Calculated properties

DFT-r2SCAN predicts that the (110) surface plane of PtGe2 (Fm-3m, #225) has an electron work function of 4.65 eV.

DFT-r2SCAN predicts that the (20-21) surface of GdPt2Zn3 (P6/mmm) has an electron work function of 3.88 eV.

DFT-r2SCAN predicts that the (211) surface plane of Sc3ZnO (Pm-3m, #221) has an electron work function of 3.58 eV.

DFT-r2SCAN gives the (0001) surface plane of Y4TeS2 (R-3m, #166) an electron work function of 3.45 eV.

DFT-r2SCAN predicts that the (211) surface of Hf2NbGe2 (P4/mbm) has an electron work function of 4.08 eV.

DFT-r2SCAN predicts that the (201) surface plane of Pr2NdSi2 (P4/mbm, #127) has an electron work function of 3.21 eV.

DFT-r2SCAN gives the (101) surface plane of Nb2RuB2 (P4/mnc, #128) an electron work function of 4.41 eV.

DFT-r2SCAN gives the (103) surface plane of Sc2SnO2 (I4/mmm, #139) an electron work function of 3.69 eV.

DFT-r2SCAN predicts that the (021) surface plane of ScNiZn (Cmcm, #63) (no spin) has an electron work function of 3.26 eV.

DFT-r2SCAN gives the (100) surface of HfTi3N (C2/m) an electron work function of 3.58 eV.

DFT-r2SCAN gives the (10-10) surface plane of SrPd3In2 (P6/mmm, #191) an electron work function of 3.09 eV.

r2SCAN+rVV10 predicts that the (11-1) surface of UCo3Si2 (C2/m) has an electron work function of 3.67 eV.

DFT-r2SCAN gives the (012) surface plane of LaTaN3 (P2_1/c, #14) an electron work function of 4.59 eV.

DFT-r2SCAN predicts that the (211) surface plane of SrPd4Si2 (P4_2/mnm, #136) has an electron work function of 3.50 eV.

DFT-r2SCAN predicts that the (100) surface plane of Ho2Nb3Si4 (P2_1/c, #14) has an electron work function of 4.36 eV.

DFT-r2SCAN gives the (0001) surface plane of Mg2IrAl (P6_3/mmc, #194) an electron work function of 3.13 eV.

DFT-r2SCAN predicts that the (103) surface of ErPt2Si2 (P4/nmm) has an electron work function of 4.36 eV.

DFT-r2SCAN gives the (11-26) surface plane of ErZr2Fe9 (R-3m, #166) an electron work function of 3.89 eV.

DFT-r2SCAN predicts that the (010) surface plane of IrZnIn (Pmmm, #47) has an electron work function of 4.00 eV.

DFT-r2SCAN gives the (101) surface plane of LaNiGa2 (Cmmm, #65) (no spin) an electron work function of 3.45 eV.

DFT-r2SCAN gives the (102) surface plane of Ir2ZnAl (P4/mmm, #123) an electron work function of 4.99 eV.

DFT-PBEsol gives the (311) surface plane of Ni4B3 (Pnma, #62) (no spin) an electron work function of 5.09 eV.

DFT-r2SCAN gives the (110) surface plane of CaAcZn2 (Fm-3m, #225) an electron work function of 3.05 eV.

DFT-r2SCAN predicts that the (112) surface plane of Mg2Au3 (I4/mmm, #139) has an electron work function of 4.19 eV.

RPBE gives the (211) surface plane of BiIn3Se2 (I4/mmm, #139) an electron work function of 4.13 eV.

DFT-r2SCAN predicts that the (621) surface plane of Sc5Sn (Cmcm, #63) has an electron work function of 3.46 eV.

DFT-r2SCAN predicts that the (103) surface plane of FeCo3Ga2 (P4/mmm, #123) has an electron work function of 4.70 eV.

DFT-r2SCAN predicts that the (0001) surface of SrPdSi (P63/mmc) has an electron work function of 1.76 eV.

rev-vdW-DF2 gives the (0001) surface of YIn2Te4 (R-3m) an electron work function of 4.27 eV.

When Fe (β, bcc, Im-3m) is measured, the work function is 4.48 eV (below about 910 C transition, thermionic). DFT-r2SCAN predicts that the (321) surface plane of bcc Fe has an electron work function of 4.27 eV.

r2SCAN+rVV10 predicts that the (010) surface plane of HfB (Cmcm, #63) has an electron work function of 3.62 eV.

DFT-r2SCAN gives the (010) surface of Zr3InN (Cmcm) an electron work function of 3.95 eV.